{"compound": "TaNbVC₂", "space_group": "R3m", "method": "AM05", "remark": "doubtful: it includes the strain energy of another functional's geometry", "E_form [eV atom⁻¹]": -0.6}